DFT results

When a Hf substitutional on Y in a sheet of YI3 (1 out of 8) is calculated with HLE16, the CBM depth below vacuum is 5.3 eV.